Task: estimate the r²SCAN result for the (11-20) surface of Co2AgAl in P3m1 (6.7 Å film).
Answer: surface energy 1.37 J/m2

Task: estimate the HSE result for Mg4Zn3 in P6/mmm.
Answer: DOS near E_F (about ±0.4 eV) 0.284 states/eV per atom

Q: What does r²SCAN give for SnAl2MgAs4 in I-42m, no. 121?
A: The hole conductivity effective mass (directional harmonic mean) is 0.246 m_e, the isotropic shear modulus μ (Hill approximation) is 33.44 GPa, the polycrystalline Young's modulus (Hill) is 85.54 GPa, the elastic tensor component C11 is 93.68 GPa, the elastic tensor component C12 is 49.88 GPa and the elastic tensor component C13 is 49.64 GPa.

Q: What does GGA-PBEsol give for the (010) face of Co2P2O7 in P2_1/c, no. 14 (4.8 Å film) (remark: not the ground state; doubtful: the gap is so narrow that the bands may be crossed or inverted)?
A: The calculated E_g is 0.12 eV.

Q: What does r2SCAN+D3(BJ) give for a neutral P-on-Sb antisite (site 2 of 2) in Al7P2As3Sb2 in R3m (56-atom cell, from the pure elements) (remark: doubtful: it includes the strain energy of another functional's geometry)?
A: The energy of formation is -1.11 eV.

Q: What does r²SCAN give for a neutral Ge vacancy in Sn2GeSi in I-42d (32-atom cell)?
A: The mean radial displacement of the defect's first coordination shell (positive outward) is -0.264 angstrom and the largest host-atom relaxation distance is 0.282 angstrom.

Q: What does r²SCAN give for In2AgCa3 in P4/mmm, no. 123?
A: The ΔE_f is -0.47 eV atom⁻¹.

Q: What does GGA-PBEsol give for TaNb2Zr3Ge4 in P2/m, no. 10?
A: The DOS near E_F (about ±0.4 eV) is 0.409 states/eV per atom and the mixing enthalpy with respect to P4/m Zr5TaGe4 and P4/m Nb5TaGe4 is -10.92 meV per atom.

Task: estimate the r2SCAN+rVV10 result for a Co-for-Ni substitution (Co_Ni) in Ni3IrSi4 in R3, no. 146 (1 in 12) (remark: doubtful: it includes the strain energy of another functional's geometry).
Answer: substitutional energy -0.30 eV

Task: estimate the SG4 result for the (11-20) face of BiHgAs in R3m, no. 160 (10.0 Å film).
Answer: valence band maximum below the vacuum level 4.07 eV

Q: What does HSE give for the (100) surface of Sc4SiPS2 in I-4m2 (13.1 Å film)?
A: The electron work function is 3.45 eV.

Q: What does optB88-vdW give for double perovskite IrLaBa2O6 in R-3, no. 148?
A: The DOS near E_F (about ±0.4 eV) is 0.428 states/eV per atom, the spin polarization around the Fermi energy is -38.50 % and the max. atomic spin moment m_s is 1.044 μ_B.

Q: What does SCAN+rVV10 give for a Fe-for-Ti substitution (Fe_Ti) (site 2 of 2) in Ti2HfSiO8 in Cmm2, no. 35 (1 in 4) (remark: doubtful: the moment doesn't fit the electron count, so bands are partly filled on this k-mesh)?
A: The net μ_spin per cell is 2.502 μ_B and the max. atomic spin moment m_s is 2.139 μ_B.

Task: estimate the r²SCAN result for Pd2Ni3Ir in Amm2, no. 38.
Answer: magnetic moment per atom 0.65 Bohr magnetons per atom

Q: What does TM give for Nb substituting for Ti in Ti2W in P-3m1 (1 in 36) (remark: doubtful: it includes the strain energy of another functional's geometry)?
A: The substitutional energy is -0.12 eV.

Q: What does r²SCAN give for Ag3Sc3Te2Se4 in C2/m, no. 12?
A: The average volume per atom is 23.4 A^3/atom.

Q: What does HSE give for a neutral Ca vacancy (V_Ca) in Al4CuPt3Ca2 in P-4m2, no. 115 (30-atom cell, from the pure elements) (remark: doubtful: it includes the strain energy of another functional's geometry)?
A: The energy of formation is 3.18 eV.

Task: estimate the r²SCAN result for the (10-10) surface of AuCu3Sn4 in P-3m1 (10.8 Å film) (remark: doubtful).
Answer: DOS near E_F (about ±0.2 eV) 0.449 states/eV per atom

Task: estimate the HSE result for a neutral Rh vacancy (V_Rh) in RhMg2Ca in Cmcm, no. 63 (32-atom cell).
Answer: DOS near E_F (about ±0.4 eV) 0.408 states/eV per atom

Q: What does LDA give for a neutral interstitial H atom (H_i) in Zn3STe2 in P6_3mc, no. 186 (36-atom cell) (remark: doubtful: the moment doesn't fit the electron count, so bands are partly filled on this k-mesh)?
A: The net μ_spin per cell is 0.875 μ_B and the max. atomic spin moment m_s is 0.238 μ_B.

Q: What does HSEsol give for the (110) face of PdAsO4 in I4_1md, no. 109 (9.2 Å film) (remark: doubtful)?
A: The E_vac − E_CBM is 7.81 eV.

Q: What does GGA-PBEsol give for a neutral interstitial O atom (O_i) in IrV2C in P6_3/mmc, no. 194 (32-atom cell)?
A: The DOS near E_F (about ±0.4 eV) is 0.606 states/eV per atom.

Task: estimate the HSE result for a neutral S vacancy (V_S) in Ag3NaS2 in Fd-3m, no. 227 (24-atom cell).
Answer: calculated widest DOS gap near the Fermi level E_F 1.162 eV and calculated energy separation between the highest filled and lowest empty states 1.162 eV

Q: What does r²SCAN give for a Co-for-Cu substitution (Co_Cu) (site 1 of 2) in BiCu3S4 in I-42m, no. 121 (16.7% Co)?
A: The unit-cell edge length a is 5.536 angstrom, the unit cell dimension c is 10.38 angstrom, the mean dopant–neighbour distance over the 4 closest atoms is 2.118 angstrom and the lattice volume change on a per-atom basis is -1.615 %.

Task: estimate the GGA-PBEsol result for CaSb in P6_3/mmc, no. 194.
Answer: calculated energy separation between the highest filled and lowest empty states 0.000 eV

Q: What does HSE give for a neutral La antisite on the Fe site (La_Fe) (7-fold site) in Fe3LaGe2 in P6_3/mmc, no. 194 (36-atom cell) (remark: doubtful)?
A: The net μ_spin per cell is 44.31 μ_B.

Task: estimate the HSE result for a (11-20) slab of CoRuNb (about 8 Å thick, with Cu for the outermost Co).
Answer: calculated E_g 0.00 eV

Q: What does r²SCAN give for Sc4AsTe2Se2 in C2/m, no. 12?
A: The theoretical density is 4.998 g cm⁻³, the mean nearest-neighbor separation is 2.696 angstrom, the unit-cell edge length a is 12.34 angstrom, the unit cell dimension b is 5.742 angstrom, the unit cell dimension c is 8.654 angstrom and the angle between the a and c axes of the conventional cell is 133.6 deg.

Task: estimate the HSE result for the (010) face of Ga5P3Sb2 in Imm2, no. 44 (10.1 Å film).
Answer: mean nearest-neighbor separation 2.410 angstrom, film thickness measured between the outermost atomic centers 8.592 angstrom and shortest interatomic distance 2.328 angstrom

Q: What does r²SCAN give for the (100) surface of MgCd4Se5 in I-4 (14.4 Å film)?
A: The E_vac − E_CBM is 4.80 eV.

Q: What does r²SCAN give for the (10-10) surface of Fe7GaAl4 in P-3m1 (7.0 Å film) (remark: doubtful: it includes the strain energy of another functional's geometry)?
A: The surface energy is 2.07 J/m2.

Task: estimate the HSE result for the (010) surface of La2Cu2O5 in Pbam (10.4 Å film) (remark: doubtful).
Answer: electron work function 4.03 eV